DFT results

Crystal & Space group & Case & Functional & Remark & Surface energy per unit area [J/m2] \\
\hline
Sr$_{3}$Zn$_{2}$Sc$_{2}$As$_{2}$O$_{5}$(1 0 1) & I4/mmm & - & r²SCAN & - & 0.95 \\
Pd$_{2}$RhSbTe$_{2}$(0 1 2) & Pnma & - & r²SCAN & perhaps lowered by a distortion & 0.57 \\
montroydite (HgO) & - & (0 1 1) surface & r2SCAN+rVV10 & - & 0.50 \\
Zn$_{2}$AuAlS$_{4}$(11$\bar{2}$6) & R$\bar{3}$m & - & r²SCAN & - & 0.54 \\
LiBeGaAs$_{2}$(2 0 1) & P$\bar{4}$m2 & - & r²SCAN & may be polar & 0.81 \\
Pt8Al & C2/m & (31-2) surface & r²SCAN & - & 1.69 \\
NaTl$_{5}$Sr$_{9}$O$_{12}$(0001) & P31m & - & r2SCAN+rVV10 & - & 0.18 \\
Ti$_{6}$Al$_{2}$O(1 1 0) & Fm$\bar{3}$m & - & r²SCAN & - & 2.29 \\